* near-interfacial O_i defect in an a-Al2O3/a-SiO2 stack, on the a-Al2O3 side, 5.5 Å from interface 2, bonds: 1 O at charge +2, 2 Al at charge -2: HSE06 (remark: one site in one model; a metastable level; the defect moves or rebonds away from this site; not converged with the cell's size; its depth differs with its charge; this method missed its lab check) E(-1/-2) − EV, with EV of amorphous Al2O3 1.86 eV, depth of the (-1/-2) defect level below the conduction band edge of amorphous Al2O3 3.58 eV, E(-1/-2) − EV, with EV of amorphous SiO2 2.35 eV, depth of the (-1/-2) defect level below the conduction band edge of amorphous SiO2 5.12 eV